Task: estimate the r2SCAN+rVV10 result for the band of the O-H stretch of weakly hydrogen-bonded OH bonded to Si (one mode per cell) at the reacting site after the step O-H* + Hf(MeCp)2Me(OMe) → O-Hf(MeCp)2Me* + MeOH on OH-terminated α-cristobalite SiO<sub>2</sub>(101) with 4.9 single Si-OH groups per nm² (slab model with a cell area of 1.6 nm²) (remark: the product may have lower forms).
Answer: mean internuclear distance r of the bonds taking part in the stretch 0.966 Å, interatomic force constant along the bond axis, from the Cartesian Hessian 48.0 eV/Å² and d(H···O) 2.44 Å